Relaxed structures from a DFT study of these cases:
- an O vacancy with added S near the interface of amorphous HfO2 on amorphous InGaZn4O7
- an O vacancy near the interface of amorphous HfO2 on amorphous InGaZn4O7

They can include metastable forms and reference structures, such as a clean host or a free molecule. Learned potentials proposed many of the starting structures, and made any amorphous part.

A periodic cell (Ga11Hf40In11O156SZn44, charge +6), relaxed in HSE06:
263
Lattice="11 0 0 0 11 0 0 0 26.5684" pbc="T T T"
O 4.374 8.555 0.072
O 10.964 7.129 0.513
O 2.946 6.399 0.575
In 1.458 2.546 0.914
O 9.724 9.512 0.852
O 6.731 8.956 1.003
O 1.953 9.983 1.115
Zn 7.367 7.105 1.155
Zn 0.094 10.812 1.223
O 6.189 5.558 1.285
O 1.197 4.495 1.436
Zn 2.923 8.304 1.438
Zn 5.897 1.815 1.467
In 7.974 10.489 1.627
O 5.2 10.982 1.581
Zn 4.417 5.938 1.957
O 10.857 1.575 2.085
Zn 3.35 0.084 2.178
O 7.811 1.433 2.249
Zn 10.163 7.844 2.196
O 2.607 1.843 2.493
O 5.324 3.294 2.529
Zn 5.541 9.115 2.644
O 8.876 4.111 2.686
Zn 6.897 4.364 2.709
Ga 9.272 2.357 2.813
O 8.426 7.236 2.806
O 4.217 7.763 2.858
Zn 1.424 5.145 3.212
O 3.409 5.399 3.567
O 0.083 6.498 3.647
O 7.049 9.958 3.613
Zn 0.961 1.857 3.787
In 3.723 3.209 3.769
O 10.276 9.181 3.889
O 3.954 10.515 3.996
In 9.036 5.678 4.135
Zn 5.742 0.214 4.415
O 1.71 3.529 4.45
O 9.932 1.867 4.536
O 2.146 8.373 4.509
Zn 8.246 8.717 4.511
O 7.082 4.856 4.619
Ga 3.523 7.026 4.56
Ga 0.378 7.934 4.775
Zn 10.141 10.934 4.75
O 5.016 2.056 5.029
O 1.264 0.31 5.124
Ga 2.697 10.019 5.186
Zn 6.385 3.338 5.526
O 8.266 7.177 5.69
O 4.918 7.261 5.806
O 10.027 4.931 5.884
Zn 1.035 4.653 5.958
Zn 9.532 3.04 6.128
Zn 6.582 6.129 6.062
O 8.849 10.347 6.071
O 2.327 6.12 6.167
O 5.94 10.786 6.395
O 0.053 7.915 6.577
Ga 1.167 1.314 6.704
O 7.742 2.371 6.737
Zn 4.671 1.296 6.777
Ga 7.633 0.46 6.896
O 5.371 4.484 6.892
Zn 5.25 8.93 6.872
O 3.198 9.463 6.905
O 0.451 2.961 7
Zn 4.016 5.796 7.116
In 9.43 6.521 7.342
O 2.849 1.099 7.441
Zn 10.108 9.516 7.355
Zn 1.903 7.668 7.536
O 0.106 0.2 7.724
O 7.586 5.532 8.065
O 5.228 2.014 8.535
In 6.523 3.69 8.497
O 6.19 8.306 8.492
Ga 2.607 10.406 8.519
O 7.672 0.194 8.693
O 3.482 6.88 8.685
Zn 0.377 3.75 8.828
O 10.625 5.529 8.766
O 9.35 8.337 8.752
O 1.453 9.007 8.967
Zn 3.324 2.261 9.118
Ga 0.14 0.822 9.46
Zn 5.739 0.478 9.62
O 2.24 3.836 9.551
In 6.675 6.493 9.679
Zn 4.512 8.357 9.719
O 4.128 10.28 9.665
O 1.933 0.759 9.839
O 10.239 2.383 9.782
In 7.704 9.332 9.82
O 5.303 4.896 10.124
Zn 8.329 1.387 10.215
In 3.283 5.6 10.291
In 10.858 8.842 10.317
O 7.29 3.078 10.514
Ga 10.148 5.866 10.472
O 10.075 10.796 10.481
O 8.34 6.057 10.946
O 6.249 8.092 11.027
O 7.028 0.037 11.055
O 3.982 2.035 11.115
O 0.411 7.028 11.208
Zn 5.48 3.246 11.425
Zn 2.317 3.102 11.453
O 3.76 7.397 11.485
O 8.968 8.779 11.483
In 3.158 0.107 11.564
O 10.353 4.447 11.672
Zn 10.459 2.511 11.77
Zn 8.323 4.247 11.752
O 1.568 9.791 12.045
O 2.368 4.948 12.099
Zn 2.059 7.918 12.179
Zn 9.317 10.52 12.315
O 1.141 2.052 12.538
Zn 8.201 7.39 12.53
Ga 5.138 8.111 12.575
O 4.64 9.997 12.639
O 9.137 1.453 12.732
Zn 6.428 10.793 12.848
Zn 0.503 5.616 12.851
O 4.875 3.862 13.329
O 6.49 6.897 13.459
O 6.386 1.598 13.67
O 8.018 4.06 13.699
Zn 3.317 5.077 13.7
O 3.241 1.055 13.806
O 9.695 6.316 13.792
Zn 0.941 10.16 13.8
Zn 6.277 5.014 13.901
O 1.616 7.163 13.905
O 10.061 9.56 13.928
O 7.229 9.389 14.014
Ga 8.093 2.186 14.067
O 0.907 4.248 14.403
Hf 1.527 2.019 14.481
Zn 10.775 7.792 14.48
O 4.49 8.205 14.468
Zn 3.983 10.213 14.575
Hf 4.733 2.147 14.694
O 0.69 0.465 15.236
O 2.225 9.542 15.235
Hf 6.33 7.886 15.421
Hf 8.655 9.946 15.397
Hf 8.818 5.621 15.461
O 3.457 5.701 15.458
O 8.462 1.026 15.565
O 2.96 2.954 15.57
S 0.202 4.28 15.758
O 6.805 5.811 15.826
Hf 2.634 7.587 15.75
O 8.625 7.702 15.818
O 4.985 0.505 15.902
O 10.905 2.781 15.877
O 5.345 3.444 16.175
O 8.302 3.677 16.193
O 0.602 7.364 16.285
O 6.897 9.565 16.55
O 10.189 9.621 16.638
O 1.194 4.592 16.812
O 4.936 7.517 16.839
Hf 3.453 4.41 16.997
Hf 1.183 10.347 16.986
Hf 8.987 2.074 17.345
Hf 6.651 4.329 17.314
Hf 6.019 0.066 17.546
O 9.116 5.895 17.63
Hf 10.165 7.791 17.639
O 2.586 8.811 17.567
O 2.085 0.943 17.673
O 10.524 0.826 18.062
O 2.963 6.15 18.149
O 7.895 0.508 18.333
O 10.257 3.371 18.279
O 7.552 3.041 18.541
O 5.007 4.468 18.458
Hf 4.12 7.911 18.528
Hf 0.982 2.279 18.609
O 4.977 9.86 18.708
O 2.582 3.62 18.808
O 8.666 8.684 18.813
O 0.236 9.325 18.77
O 5.202 1.532 19.029
O 0.253 6.692 19.243
Hf 9.782 5.032 19.405
Hf 9.539 10.554 19.46
O 5.762 7.476 19.843
Hf 1.955 5.612 19.915
Hf 4.318 3.193 20.016
Hf 4.474 0.015 20.343
O 2.526 10.386 20.261
O 0.413 4.314 20.359
O 2.962 7.526 20.395
Hf 7.716 7.94 20.411
O 0.915 1.8 20.479
Hf 1.232 8.845 20.48
O 9.231 1.285 20.586
Hf 7.415 2.152 20.552
O 8.86 3.784 20.674
O 8.931 6.443 20.817
O 5.971 3.565 21.042
O 10.989 10.398 21.017
O 3.417 4.738 21.094
O 6.361 0.466 21.151
O 3.544 1.623 21.194
O 8.542 9.632 21.155
Hf 10.425 2.79 21.577
Hf 4.781 7.512 21.717
O 4.713 9.594 21.791
Hf 1.769 0.575 21.925
O 10.929 8.027 22.019
O 1.409 6.007 22.171
O 6.744 8.2 22.234
O 5.767 5.98 22.513
O 1.851 9.518 22.507
O 7.624 2.471 22.643
Hf 9.938 6.228 22.723
Hf 9.943 9.932 22.785
Hf 6.452 10.248 22.8
O 10.89 1.075 22.874
O 1.539 3.038 22.866
Hf 6.453 4.158 23.014
O 10.241 4.23 22.998
Hf 2.709 4.576 23.03
O 3.587 7.336 23.317
Hf 1.547 7.738 23.425
O 8.136 5.57 23.482
O 8.275 10.844 23.532
O 4.512 3.566 23.589
O 8.988 8.121 23.664
O 2.292 0.763 23.95
O 5.719 0.691 24.081
Hf 7.091 7.212 24.165
O 10.976 6.716 24.512
O 6.043 8.984 24.52
Hf 0.575 2.224 24.585
O 10.995 9.605 24.578
Hf 7.713 1.508 24.66
O 2.424 5.643 24.744
Zn 9.227 4.058 24.774
Hf 4.089 1.938 24.876
O 9.566 2.034 24.95
O 7.258 3.587 24.935
O 5.638 6.093 25.167
O 2.186 8.373 25.238
Hf 3.9 7.072 25.42
Hf 1.995 10.367 25.51
O 2.41 2.841 25.603
O 0.048 4.018 25.615
Hf 9.92 8.174 25.665
O 3.811 0.117 25.867
O 8.185 7.221 25.915
O 0.774 0.871 26.184
Hf 5.597 10.12 26.208
O 7.311 0.324 26.262
O 5.236 2.593 26.307
Zn 6.019 4.412 26.276
Hf 1.074 5.615 26.34

A periodic cell (Ga11Hf40In11O156SZn44, charge +5, net moment 1 μB), relaxed in HSE06:
263
Lattice="11 0 0 0 11 0 0 0 26.5684" pbc="T T T"
O 4.431 8.524 0.092
O 10.991 7.139 0.52
O 2.962 6.427 0.596
O 9.738 9.501 0.831
In 1.436 2.546 0.867
O 6.77 8.943 0.96
Zn 7.373 7.086 1.104
O 1.944 9.988 1.089
Zn 0.09 10.825 1.172
O 6.184 5.543 1.271
Zn 5.898 1.786 1.443
O 1.224 4.489 1.448
Zn 2.928 8.324 1.402
O 5.2 10.952 1.529
In 7.987 10.484 1.59
Zn 4.427 5.972 1.952
Zn 3.35 0.095 2.123
O 10.85 1.575 2.07
O 7.818 1.426 2.229
Zn 10.167 7.867 2.173
O 2.601 1.854 2.459
O 5.349 3.261 2.529
Zn 5.553 9.122 2.563
O 8.876 4.117 2.676
Zn 6.897 4.364 2.69
Ga 9.27 2.361 2.792
O 8.431 7.241 2.783
O 4.221 7.791 2.86
Zn 1.444 5.162 3.209
O 3.429 5.415 3.571
O 0.091 6.51 3.646
O 7.039 9.964 3.588
Zn 0.969 1.874 3.749
In 3.724 3.21 3.734
O 10.265 9.195 3.883
O 3.935 10.572 3.974
In 9.039 5.691 4.114
Zn 5.734 0.215 4.397
O 9.931 1.898 4.524
O 1.719 3.535 4.451
Ga 3.53 7.059 4.546
O 2.145 8.403 4.508
Zn 8.235 8.71 4.451
O 7.078 4.885 4.598
Zn 10.132 10.962 4.72
Ga 0.378 7.955 4.763
O 5.018 2.08 5.02
O 1.252 0.344 5.111
Ga 2.69 10.059 5.163
Zn 6.373 3.372 5.508
O 8.253 7.205 5.675
O 4.911 7.303 5.812
Zn 1.035 4.68 5.942
O 10.022 4.968 5.878
Zn 6.568 6.163 6.031
Zn 9.529 3.075 6.109
O 8.849 10.408 6.06
O 2.321 6.148 6.156
O 5.941 10.82 6.39
O 0.052 7.951 6.568
Ga 1.162 1.367 6.678
O 7.737 2.424 6.723
Zn 4.668 1.333 6.763
Ga 7.633 0.517 6.881
O 5.383 4.539 6.882
Zn 5.24 8.975 6.867
O 3.191 9.52 6.892
O 0.443 3.008 7.008
Zn 4.006 5.826 7.115
In 9.415 6.563 7.33
Zn 10.108 9.569 7.317
O 2.843 1.165 7.423
Zn 1.899 7.707 7.52
O 0.136 0.233 7.715
O 7.579 5.589 8.089
O 5.217 2.079 8.514
In 6.528 3.742 8.495
O 6.151 8.362 8.529
Ga 2.587 10.473 8.496
O 7.676 0.272 8.679
O 3.451 6.905 8.676
O 9.331 8.395 8.708
Zn 0.35 3.818 8.837
O 10.583 5.589 8.784
O 1.47 9.047 8.963
Zn 3.313 2.33 9.104
Ga 0.137 0.883 9.445
Zn 5.718 0.552 9.606
O 2.224 3.911 9.575
O 4.114 10.338 9.638
In 6.654 6.538 9.7
Zn 4.449 8.409 9.685
O 1.933 0.83 9.821
O 10.237 2.438 9.777
In 7.693 9.413 9.77
O 5.271 4.955 10.121
Zn 8.314 1.448 10.26
In 3.257 5.655 10.323
In 10.84 8.883 10.263
O 7.292 3.157 10.521
Ga 10.095 5.933 10.492
O 10.083 10.839 10.452
O 6.989 0.09 11.024
O 8.305 6.129 11.002
O 3.991 2.1 11.091
O 6.275 8.128 11.088
O 0.412 7.081 11.18
Zn 5.494 3.318 11.439
O 3.729 7.476 11.422
O 8.964 8.839 11.415
In 3.169 0.169 11.546
Zn 2.337 3.154 11.455
O 10.354 4.507 11.667
Zn 10.453 2.578 11.769
Zn 8.312 4.33 11.823
O 1.558 9.902 12.046
Zn 2.04 8.036 12.142
O 2.353 4.968 12.21
Zn 9.364 10.538 12.307
Zn 7.877 7.674 12.434
O 1.147 2.119 12.524
Ga 5.064 8.153 12.584
O 4.63 10.038 12.602
O 9.117 1.469 12.653
Zn 0.558 5.708 12.804
Zn 6.42 10.835 12.828
O 4.944 3.907 13.31
O 6.38 6.893 13.479
O 6.388 1.616 13.686
O 8.031 4.04 13.742
O 3.325 1.091 13.793
Zn 3.346 4.979 13.822
Zn 0.923 10.162 13.831
O 1.692 7.291 13.866
O 7.273 9.402 13.902
O 10.077 9.524 13.887
Ga 8.116 2.171 14.043
O 10.015 6.1 13.998
Zn 6.316 5.007 14.061
Hf 1.599 1.966 14.426
Zn 10.835 7.776 14.521
O 4.482 8.305 14.457
Zn 4.022 10.316 14.574
Hf 4.793 2.26 14.747
O 0.102 3.414 14.979
O 0.571 0.561 15.218
O 2.938 3.203 15.28
O 2.238 9.702 15.252
Hf 6.327 7.856 15.432
Hf 8.671 9.867 15.382
O 8.497 1.027 15.534
O 3.383 5.761 15.533
Hf 8.868 5.628 15.553
O 8.508 7.712 15.602
S 0.521 4.673 15.722
Hf 2.749 7.721 15.72
O 4.965 0.598 15.949
O 6.813 5.827 15.892
O 5.28 3.578 16.211
O 8.302 3.749 16.341
O 0.787 7.386 16.264
O 6.856 9.586 16.477
O 10.268 9.546 16.565
O 4.862 7.553 16.816
O 1.245 4.232 16.976
Hf 1.172 10.479 16.986
Hf 3.469 4.427 17.059
Hf 8.868 2.007 17.365
O 9.714 5.938 17.407
O 2.045 1.183 17.478
Hf 5.984 0.045 17.571
Hf 6.686 4.477 17.584
O 2.59 8.882 17.575
Hf 10.491 7.802 17.731
O 10.509 0.842 17.991
O 10.137 3.324 18.215
O 2.977 6.117 18.216
O 7.878 0.373 18.325
O 4.939 4.367 18.543
Hf 0.912 2.402 18.564
O 7.437 2.876 18.553
Hf 4.065 7.895 18.557
O 8.791 8.537 18.738
O 4.969 9.832 18.721
O 0.311 9.502 18.762
O 2.565 3.632 18.937
O 7.584 5.76 18.892
O 5.205 1.468 19.116
Hf 9.447 4.967 19.341
O 0.534 7.023 19.381
Hf 9.532 10.476 19.464
O 5.68 7.471 19.826
Hf 1.929 5.58 19.987
Hf 4.273 3.143 20.09
Hf 7.736 7.654 20.212
O 2.533 10.386 20.219
O 0.264 4.389 20.258
O 0.906 1.824 20.433
Hf 4.472 10.937 20.391
O 9.194 1.209 20.546
Hf 7.343 2.034 20.548
O 2.994 7.517 20.454
Hf 1.253 8.799 20.461
O 8.745 3.677 20.685
O 9.141 6.392 20.899
O 0 10.364 21.045
O 5.954 3.463 21.093
O 3.478 4.79 21.141
O 8.601 9.445 21.054
O 6.373 0.341 21.187
O 3.549 1.549 21.257
Hf 10.379 2.738 21.501
Hf 4.829 7.425 21.7
O 4.712 9.489 21.827
Hf 1.745 0.558 21.892
O 10.997 7.988 22.055
O 6.816 8.094 22.143
O 1.367 5.928 22.226
O 5.885 5.913 22.539
O 1.92 9.498 22.487
O 7.623 2.346 22.656
Hf 10.092 6.108 22.709
Hf 9.917 9.782 22.724
O 10.909 1.141 22.822
Hf 6.469 10.101 22.792
O 1.703 3.06 22.889
Hf 6.516 4.063 23.027
O 10.327 4.066 23.017
Hf 2.822 4.604 23.085
O 3.6 7.158 23.289
Hf 1.605 7.739 23.415
O 8.257 5.437 23.528
O 8.291 10.731 23.505
O 4.584 3.516 23.611
O 9.025 8.028 23.639
O 2.273 0.746 23.925
O 5.733 0.537 24.132
Hf 7.145 7.093 24.081
Hf 0.589 2.278 24.507
O 0.049 6.697 24.538
O 6.033 8.837 24.489
O 0.016 9.556 24.544
Hf 7.763 1.425 24.618
Zn 9.223 4.021 24.807
O 2.484 5.597 24.828
Hf 4.081 1.887 24.854
O 9.585 2.004 24.945
O 7.248 3.482 24.952
O 5.67 6.029 25.16
O 2.285 8.389 25.197
Hf 3.959 7.053 25.422
Hf 1.958 10.374 25.458
O 2.427 2.811 25.584
O 0.053 4.014 25.648
Hf 9.933 8.13 25.641
O 3.794 0.068 25.843
O 8.215 7.155 25.884
O 0.76 0.887 26.147
Hf 5.608 10.098 26.127
O 7.334 0.279 26.246
O 5.191 2.551 26.314
Zn 5.993 4.357 26.261
Hf 1.096 5.616 26.353

A periodic cell (Ga11Hf40In11O156SZn44, charge +5, net moment 1 μB), relaxed in HSE06:
263
Lattice="11 0 0 0 11 0 0 0 26.5684" pbc="T T T"
O 4.434 8.509 0.073
O 10.984 7.128 0.53
O 2.959 6.407 0.593
O 9.734 9.496 0.84
In 1.444 2.537 0.875
O 6.77 8.938 0.955
Zn 7.372 7.08 1.114
O 1.95 9.978 1.093
Zn 0.092 10.813 1.182
O 6.186 5.536 1.268
Zn 5.893 1.779 1.44
Zn 2.934 8.311 1.392
O 1.22 4.48 1.451
O 5.2 10.943 1.528
In 7.982 10.482 1.591
Zn 4.428 5.956 1.949
Zn 3.354 0.084 2.129
O 10.853 1.567 2.069
O 7.815 1.423 2.232
Zn 10.166 7.858 2.182
O 2.605 1.844 2.465
O 5.342 3.263 2.514
Zn 5.555 9.117 2.561
O 8.878 4.111 2.677
Zn 6.899 4.353 2.688
Ga 9.272 2.354 2.79
O 8.429 7.234 2.79
O 4.223 7.784 2.849
Zn 1.446 5.155 3.21
O 3.43 5.411 3.571
O 7.043 9.956 3.585
In 3.729 3.205 3.736
O 0.093 6.501 3.652
Zn 0.97 1.869 3.751
O 10.27 9.186 3.884
O 3.943 10.562 3.977
In 9.04 5.684 4.118
Zn 5.744 0.209 4.392
O 9.938 1.889 4.52
O 1.725 3.529 4.451
Ga 3.535 7.059 4.536
O 2.148 8.398 4.506
Zn 8.238 8.709 4.462
O 7.079 4.88 4.593
Zn 10.137 10.953 4.72
Ga 0.382 7.946 4.766
O 5.032 2.076 5.011
O 1.255 0.334 5.105
Ga 2.695 10.053 5.163
Zn 6.386 3.367 5.515
O 8.256 7.199 5.681
O 4.915 7.305 5.802
Zn 1.039 4.675 5.941
O 10.024 4.962 5.883
Zn 6.57 6.161 6.023
Zn 9.535 3.066 6.105
O 8.846 10.394 6.052
O 2.32 6.147 6.155
O 5.948 10.809 6.384
O 0.053 7.947 6.571
Ga 1.166 1.359 6.671
O 7.748 2.413 6.708
Zn 4.681 1.321 6.75
Ga 7.638 0.511 6.878
O 5.39 4.547 6.876
Zn 5.246 8.969 6.872
O 3.192 9.511 6.891
O 0.445 2.999 6.999
Zn 4.009 5.832 7.097
In 9.419 6.556 7.338
Zn 10.104 9.562 7.317
O 2.853 1.156 7.4
Zn 1.903 7.716 7.513
O 0.129 0.231 7.703
O 7.586 5.589 8.098
O 5.233 2.081 8.492
In 6.514 3.762 8.509
O 6.161 8.37 8.538
Ga 2.596 10.468 8.494
O 7.686 0.277 8.677
O 3.47 6.932 8.655
O 9.327 8.397 8.714
Zn 0.35 3.817 8.821
O 10.588 5.59 8.798
O 1.471 9.047 8.967
Zn 3.322 2.332 9.063
Ga 0.14 0.879 9.433
O 2.236 3.911 9.513
Zn 5.715 0.578 9.628
O 4.122 10.348 9.638
In 6.674 6.553 9.705
Zn 4.465 8.424 9.697
O 1.939 0.829 9.791
O 10.234 2.434 9.768
In 7.699 9.429 9.783
O 5.283 4.969 10.109
Zn 8.322 1.473 10.228
In 3.264 5.671 10.272
In 10.834 8.879 10.261
O 7.289 3.167 10.536
Ga 10.115 5.93 10.514
O 10.094 10.84 10.452
O 7.009 0.115 11.029
O 4.015 2.103 11.045
O 8.318 6.131 11.012
O 6.292 8.141 11.099
O 0.41 7.094 11.198
Zn 2.351 3.166 11.395
O 3.743 7.491 11.431
O 8.968 8.852 11.436
In 3.16 0.196 11.538
Zn 5.486 3.336 11.456
O 10.356 4.493 11.678
Zn 10.495 2.564 11.759
Zn 8.316 4.33 11.836
O 2.382 4.99 12.102
Zn 2.034 8.043 12.137
O 1.576 9.917 12.074
Zn 9.371 10.56 12.304
O 1.211 2.048 12.437
Zn 7.895 7.654 12.441
Ga 5.077 8.183 12.588
O 4.636 10.068 12.603
O 9.159 1.491 12.688
Zn 6.43 10.852 12.83
Zn 0.556 5.648 12.858
O 4.903 3.931 13.322
O 6.382 6.897 13.499
O 6.407 1.628 13.696
Zn 3.386 5.197 13.674
O 3.388 1.169 13.756
O 8.036 4.06 13.765
Zn 0.925 10.271 13.842
O 1.732 7.241 13.853
O 7.276 9.41 13.911
O 10.104 9.596 13.911
O 9.977 6.183 13.98
Ga 8.125 2.188 14.05
Zn 6.294 5.001 14.13
Hf 1.706 2.052 14.371
O 0.826 4.035 14.389
Zn 10.861 7.822 14.464
O 4.49 8.339 14.464
Zn 4.031 10.353 14.566
Hf 4.839 2.293 14.798
O 2.243 9.734 15.226
O 0.658 0.723 15.254
O 3.433 5.766 15.45
Hf 6.337 7.888 15.44
Hf 8.666 9.91 15.392
Hf 8.874 5.671 15.544
O 8.518 1.071 15.559
O 2.991 2.981 15.607
Hf 2.755 7.726 15.698
O 8.556 7.769 15.675
S 0.221 4.2 15.79
O 6.846 5.886 15.917
O 4.994 0.612 15.954
O 5.365 3.694 16.149
O 0.77 7.534 16.226
O 8.306 3.776 16.36
O 6.859 9.612 16.486
O 10.235 9.652 16.6
O 1.244 4.613 16.773
O 4.869 7.553 16.812
Hf 3.503 4.461 17.003
Hf 1.197 10.445 16.995
Hf 8.883 2.038 17.391
O 9.736 5.938 17.373
O 2.618 8.896 17.549
Hf 5.986 0.059 17.593
Hf 6.727 4.519 17.607
O 2.079 1.034 17.7
Hf 10.424 7.837 17.673
O 10.489 0.852 18.052
O 10.231 3.362 18.159
O 2.97 6.142 18.188
O 7.873 0.393 18.349
O 7.432 2.882 18.55
O 4.946 4.364 18.518
Hf 4.068 7.901 18.549
Hf 0.929 2.317 18.65
O 4.977 9.831 18.734
O 2.529 3.647 18.836
O 8.77 8.555 18.758
O 0.311 9.459 18.758
O 7.638 5.786 18.908
O 5.187 1.469 19.098
Hf 9.554 5.029 19.337
O 0.446 6.95 19.349
Hf 9.518 10.476 19.473
O 5.667 7.453 19.827
Hf 1.922 5.578 19.941
Hf 4.259 3.142 20.049
Hf 7.725 7.641 20.222
O 0.296 4.348 20.289
O 2.526 10.342 20.259
O 2.965 7.499 20.439
Hf 4.455 10.941 20.392
O 0.887 1.801 20.501
Hf 7.348 2.052 20.541
Hf 1.223 8.772 20.47
O 9.185 1.202 20.574
O 8.786 3.689 20.617
O 9.14 6.397 20.92
O 10.988 10.347 21.038
O 5.926 3.457 21.079
O 3.428 4.748 21.112
O 8.564 9.463 21.085
O 6.356 0.369 21.182
O 3.519 1.555 21.23
Hf 10.349 2.741 21.538
Hf 4.812 7.431 21.702
O 4.719 9.493 21.822
Hf 1.74 0.529 21.92
O 10.98 7.986 22.065
O 6.803 8.073 22.143
O 1.351 5.928 22.232
O 5.844 5.903 22.525
O 1.896 9.483 22.513
O 7.654 2.39 22.634
Hf 10.065 6.118 22.728
Hf 9.921 9.801 22.74
Hf 6.503 10.096 22.758
O 10.892 1.093 22.854
O 1.654 3.041 22.903
Hf 6.485 4.069 23.019
O 10.293 4.079 23.031
Hf 2.78 4.581 23.067
O 3.589 7.175 23.295
Hf 1.588 7.721 23.43
O 8.225 5.445 23.52
O 8.296 10.751 23.512
O 4.556 3.507 23.601
O 9.012 8.038 23.656
O 2.279 0.734 23.935
O 5.741 0.548 24.107
Hf 7.135 7.097 24.095
Hf 0.573 2.25 24.533
O 6.053 8.856 24.476
Hf 7.742 1.428 24.618
O 0.031 6.689 24.554
O 0.009 9.55 24.562
Hf 4.08 1.876 24.849
Zn 9.208 4.015 24.81
O 2.465 5.585 24.813
O 7.232 3.486 24.941
O 9.568 2.003 24.96
O 5.661 6.022 25.154
O 2.263 8.366 25.219
Hf 3.943 7.032 25.418
Hf 1.962 10.354 25.467
O 2.422 2.794 25.591
O 0.046 4.001 25.653
Hf 9.924 8.128 25.655
O 3.801 0.053 25.836
O 8.207 7.144 25.892
Hf 5.613 10.088 26.118
O 7.328 0.282 26.246
O 0.76 0.866 26.155
O 5.192 2.541 26.307
Zn 5.989 4.351 26.263
Hf 1.085 5.606 26.354
